First-principles data

WTiN2 (P-3m1), neutral N vacancy, 36-atom cell, from the pure elements | PBE (remark: doubtful: it includes the strain energy of another functional's geometry) | formation energy 3.30 eV
InGa3GeO8 (P1), neutral O vacancy (site 2 of 8), 26-atom cell, from the pure elements | PBE (remark: doubtful: it includes the strain energy of another functional's geometry) | formation energy 3.73 eV
ordered AlAs0.5Sb0.5 (P3m1), neutral As_Sb (site 3 of 3), vs. pure elements, 48 atoms/cell | r²SCAN+D4 (remark: doubtful: it includes the strain energy of another functional's geometry) | formation energy -0.76 eV
MgSiO3 (C2/m), neutral Va_Mg, vs. pure elements, 30 atoms/cell | PBEsol | formation energy 7.81 eV